DFT results

Task: estimate the r²SCAN result for a Sn substitutional on Bi in monoclinic LaIn₂BiTe₄ (#10) (1 out of 4).
Answer: substitutional energy -0.06 eV